DFT results

* In2AlAs3 (space group #44), (010) slab, 12.6 Å film: r2SCAN ionization potential (IP) 5.20 eV
* ordered In0.5Ga0.5Sb (space group #31), (110) slab, 8.7 Å film: LDA ionization potential (IP) 4.82 eV
* BiTe2Br4 (space group #2), nanosheet, 1 layer: HISS+SOC ionization potential (IP) 7.46 eV
* BeHg3Te4 (space group #121), (100) slab, 15.7 Å film: r2SCAN (remark: doubtful: the cells may differ in a second way, such as a distortion that only some of them made, so their differences needn't come from the stated change) ionization potential (IP) 5.24 eV